First-principles data

## MgZn7Se8 (F-43m), Ta on Mg's site, an ordered alloy
DD-RSH-CAM results
closest tantalum–selenium distance, charge state 0: 2.49 Å
off-center displacement of Ta (charge state 0): 0.38 Å

## IrO2 (iridium oxide) (P4_2/mnm), Si diffusion by exchange with a vacancy, on Ir's site, paired with a vacancy of Ir
RPBE on r2SCAN geometries results
remark: the same calculation in r2SCAN missed its lab check
activation energy of diffusion at a fixed vacancy concentration: 3.64 eV

## interstitial oxygen near the interface between amorphous Al2O3 and the underlying amorphous SiO2, 2.0 Å into the amorphous Al2O3 from interface 1, bonded to 1 Al + 1 O at charge +1, bonded to 3 Al at charge -2, Fermi level at the VBM of amorphous Al2O3, against O2 molecules
HISS results
remark: one site in one model; includes a wider rearrangement of the stack; not converged with the cell's size; its depth differs with its charge; not checked against measurements
ΔEf, charge state -1: 2.92 eV
ΔEf, charge state -2: 4.96 eV

## gaseous GaEt2, name: diethylgallium
G0W0@ωB97X-D3(BJ)//ωB97X-D3(BJ) results
remark: not checked against measurements
EB of occupied level 7 (numbered from the HOMO, degenerate levels grouped): 13.2 eV
EB of occupied level 8 (numbered from the HOMO, degenerate levels grouped): 14.5 eV
EB of occupied level 9 (numbered from the HOMO, degenerate levels grouped): 14.9 eV
EB of occupied level 10 (numbered from the HOMO, degenerate levels grouped): 15.1 eV
EB of occupied level 11 (numbered from the HOMO, degenerate levels grouped): 19.8 eV
EB of occupied level 12 (numbered from the HOMO, degenerate levels grouped): 20.1 eV

## zincblende InP, defect pair of a vacancy on the P sublattice and Cd substituting for In, charge 0
r²SCAN results
remark: such values missed their lab check, which had only other elements; one k-point can split like atoms by about 0.3 eV
initial-state P 2p BE shift vs. the perfect crystal (avg. of 2 atoms, 4.4 Å from defect center): 0.21 eV
initial-state In 3d BE shift vs. the perfect crystal (avg. of 3 atoms, 5.1 Å from defect center): -0.06 eV
initial-state P 2p BE shift vs. the perfect crystal (avg. of 2 atoms, 5.4 Å from defect center): -0.04 eV
initial-state P 2p BE shift vs. pristine bulk (one atom, 5.5 Å from defect center): 0.22 eV

## rocksalt MgO, defect pair of a vacancy on the O sublattice and N substituting for O, charge 0, spin 1/2, about C2v symmetry, nucleus: O with 6 Mg at 2.08 to 2.14 Å, 2.08 Å from the atom with the most spin, mean of 2 alike
DD-PBE0 on HSE06 geometries results
isotropic hyperfine parameter a for ¹⁷O: -14.7 MHz
A_dip(¹⁷O) (A∥ = A_iso + 2A_dip): -2.83 MHz
quadrupolar coupling constant χ of oxygen-17: -0.56 MHz
Voronoi atomic spin population ρ: 0.018 electrons

## Ge interstitial in a-Zr2Al2O7, charge +1, Fermi level at mid-gap, mean over cells' lowest sites
HSE06 on r2SCAN geometries results
remark: not checked against measurements; a learned potential made the glass; charge or spin leaves the guest in some cells
E_sol (ref. free Ge atom): -1.50 eV

## NbN (P-6m2), interstitial Ti
PBEsol on r2SCAN geometries results
remark: not checked against measurements
Ti defect formation energy (reference: elemental bulk Ti): 9.51 eV

## BaSnO3 (barium tin oxide) (Pm-3m), cubic perovskite structure
GGA-PBEsol results
lattice parameter a: 4.122 Å
observed: a = 4.116 Å (cubic)

## Si monovacancy near the interface between HfO2 and Si(001), 1.7 Å into the Si from interface 1, the upper (001) face of Si against HfO2, at a site bonded to 4 Si
HSE results
remark: one site in one model; one charge is only metastable; the defect moves or rebonds away from this site; includes a wider rearrangement of the stack; not converged with the cell's size; this method missed its lab check
ε(0/-1) − E_VBM, Si: 1.63 eV
(0/-1) charge transition level below the CBM of Si: -0.50 eV
(0/-1) charge transition level above the VBM of amorphous HfO2: 3.82 eV
(0/-1) charge transition level below the CBM of amorphous HfO2: 1.74 eV

## 4H-SiC (P6_3mc), defect pair of a C interstitial and Al substituting for Si, 4H polytype, charge +1, on the Si site with 4 C at 1.89 to 1.90 Å and the C site with 4 Si at 1.89 Å, atom: Al with 5 C at 1.93 to 2.46 Å, part of the defect
PBEsol ΔSCF on r2SCAN geometries results
remark: such values missed their lab check, which had only other elements
Al 2p core-level shift with respect to Al_Si in the -1 charge state: 1.38 eV

## InAlP2 (P-4m2), interstitial O, with the pure elements as reservoirs
rev-vdW-DF2 with HSE06 band edges results
remark: a lower state may be missing; not checked against measurements
formation energy with the Fermi level at midgap: -2.11 eV
lowest-formation-energy charge state at midgap: 0.00 e

## TiSi (titanium silicide) (Pnma), In diffusion by exchange with a vacancy, on Si's site, paired with a vacancy of Si, axes b < c < a, rich limits set by the pure elements or spontaneous vacancies, ignoring other compounds
r²SCAN results
remark: this method missed its lab check; diffusion in real samples may be far faster
activation energy of diffusion with equilibrium vacancies, Ti-rich: 4.27 eV
activation energy of diffusion with equilibrium vacancies, Si-rich: 5.88 eV

## reaction Hf(MeCp)2(NH2)* → Hf(MeCp)(NH2)* + (MeCp)* on Hf/N-terminated HfN(100)
optB88-vdW//rev-vdW-DF2 results
remark: the same calculation in rev-vdW-DF2 missed its lab check; only an estimate, as no saddle converged
intrinsic activation energy of the surface step, from the adsorbed reactant: 0.17 eV

## Ta2N (P-31m), interstitial B, another low site, B next to 6 Ta and 1 N, host N displaced off the lattice sites, 2.09 Å from the nearest ideal Ta site
RPBE on rescaled r2SCAN geometries results
remark: not checked against measurements; the lowest interstitial has a host atom off its site, which may take a high barrier to reach
ΔE vs. r2SCAN ground-state site (B coordinated by 6 Ta, off-site host N), excl. ZPE: 0.08 eV

## amorphous Ga-Zn oxide (Ga:Zn = 2:1), O atom (bonded to 3 Ga; 2.39 Å from the defect) at an O vacancy holding one H (charge +1; as H on metal; the missing O was bonded to 2 Ga and 2 Zn; nearest metals Zn at 1.9 Å, Ga at 1.9 Å, Zn at 2.4 Å, Ga at 2.4 Å and Zn at 3.4 Å)
LAK on r2SCAN geometries results
remark: such values missed their lab check; a learned potential made the glass
NQCC C_Q for ¹⁷O: 4.14 MHz